Simulation summary

| compound | symmetry | case | theory | remark | result |
|---|---|---|---|---|---|
| CaRhCu4 | F-43m | - | PET-MAD-S 1.6 (machine-learned potential) | - | volume 14.0 Å³ per atom |
| triclinic magnesium pyrovanadate | - | - | HSE06 | - | computed band gap 4.32 eV |
| In3GaAl2Sb6 | Pmm2 | - | SevenNet-0 (machine-learned potential) | - | volume 33.3 Å³ per atom |
| Cd3Zn3S5Se | P3m1 | - | HSE06 | - | computed band gap 2.27 eV |
| FeIr2Al3 | P4/mmm | - | BLYP | - | computed band gap 0.00 eV |
| Mg4Sc4CoNi | Cmmm | - | vdW-DF-cx | doubtful: it includes the strain energy of another functional's geometry | energy of formation -0.21 eV per atom |
| Ti2Cr | Cmcm | - | HSE06 | - | volume 15.1 Å³ per atom |
| NaCuHgSnS4 | I-4 | - | HSE06 | - | energy of formation -0.57 eV per atom |
| KGaSnS4 | I-4 | - | PBEsol | - | hole mass (harmonic mean over directions) 1.210 m_e; shear modulus (Hill average) 9.87 GPa; Young's modulus (Hill average) 25.23 GPa; elastic constant C11 42.95 GPa; elastic constant C12 10.36 GPa |
| LaNiBi | F-43m | +1.2% [001]/[110] shear strain | PET-OMat-S (machine-learned potential) | - | energy relative to the unstrained cell 0.292 meV/atom; shear stress 0.305 GPa |
| RhCuTe4 | P2/m | external pressure of 4 GPa | optB88-vdW | - | density of states within about 0.2 eV of the Fermi level 0.420 states/eV per atom |
| Lu2Ga | I4/mmm | - | HSE06 | - | lowest optical phonon at the zone centre (negative if imaginary) 80.30 cm⁻¹ |